First-principles data

crystal, symmetry, system, theory, remark, computed E_gap [eV]
Br4Cl2TeTl2, #12, "(1 1 0) face, d_slab = 11.9 Å", hybrid DFT (HSE06), -, 3.08
AlAuNb, #107, "(1 1 0) face, d_slab = 8.4 Å", MS0, -, 0.00
RuV4W, -, "(110) film, t ≈ 8 Å, outermost Ru atoms replaced with Fe", HSE12, -, 0.00
Au4CrPd4, #139, "(1 0 0) face, d_slab = 8.4 Å", HSEsol, not the ground state, 0.00